Calculated properties

According to HSE06 ΔSCF on r²SCAN+rVV10 geometries, a surface Zn atom (bonded to 3 O, and to Cl of the adsorbate; 2.7 Å below the adsorbate-free surface's top heavy atom) beside intact adsorbed BCl3 on clean surface of InGaZnO₄ in the amorphous phase (adsorbed at a surface density of 0.86 × 10¹⁴ per cm²) (remark: its lab check passed, but had no case like this; one small patch, and a learned potential made the glass; partly dissociated, with a bond stretched by over 18%; its calibration, in a metal, may not carry over; at best metastable, as a reacted form is lower) has an E_B(Zn 2p3/2) (adsorbate-free surface E_vac = 0, calibrated to one experimental line) of 1027.52 eV.